constrained RPA (on r2SCAN's bands without spin) predicts that samarium chromite in #62 (bands: r2scan) has a partially screened Coulomb interaction U of the frontier d bands (cRPA) of 3.4 eV, an on-site exchange interaction J of the frontier d bands in the constrained random-phase approximation of 0.45 eV, a frontier d-band interaction-to-bandwidth ratio U/W (cRPA) of 2.03 and an interionic electron-transfer cost normalised to the hopping-induced spread of the orbitals of 2.99.